Q: What does DFT (r2SCAN) give for the Se_F defect in CaF2 (calcium fluoride) [Fm-3m]?
A: The distance between Se and its nearest neighbor F in the +1 charge state is 2.10 Å, the off-centre displacement of the Se atom at charge +1 is 0.04 Å, the distance between Se and its nearest neighbor Ca in the 0 charge state is 2.64 Å, the off-centre displacement of the Se atom at charge 0 is 0.01 Å, the distance between Se and its nearest neighbor Ca in the -1 charge state is 2.58 Å and the off-centre displacement of the Se atom at charge -1 is 0.00 Å.